Pd12Pt3Au (P4/mmm) was studied in DFT (r2SCAN), where its plasma energy equals 5.23 eV, its root-mean-square Fermi velocity equals 3.43 ×10⁵ m/s, its λ × ρ0 equals 8.10 ×10⁻¹⁶ Ω m², its minimum plasma frequency equals 4.78 eV, its ωp,max equals 5.43 eV and its product of bulk resistivity and mean free path (ρ0λ) along the optimal axis equals 7.40 ×10⁻¹⁶ Ω m².
Within r2SCAN+rVV10, Ca₃NiSr (Pmn2₁, No. 31) is found to have a plasma energy of 2.11 eV, a root-mean-square Fermi velocity of 3.23 ×10⁵ m/s, a λ × ρ0 of 38.5 ×10⁻¹⁶ Ω m², a minimum plasma frequency of 1.86 eV, an ωp,max of 2.27 eV and a product of bulk resistivity and mean free path (ρ0λ) along the optimal axis of 35.2 ×10⁻¹⁶ Ω m².
Within DFT (r2SCAN), BaCu₅GaP₂ (P4/mmm, No. 123) is found to have a plasma energy of 4.50 eV, a root-mean-square Fermi velocity of 7.07 ×10⁵ m/s, a λ × ρ0 of 18.1 ×10⁻¹⁶ Ω m², a minimum plasma frequency of 3.48 eV, an ωp,max of 4.93 eV and a product of bulk resistivity and mean free path (ρ0λ) along the optimal axis of 15.4 ×10⁻¹⁶ Ω m².
GeInV₆ (Pm-3, No. 200) was studied in DFT (r2SCAN), where its plasma energy equals 1.92 eV, its root-mean-square Fermi velocity equals 1.45 ×10⁵ m/s and its λ × ρ0 equals 21.3 ×10⁻¹⁶ Ω m².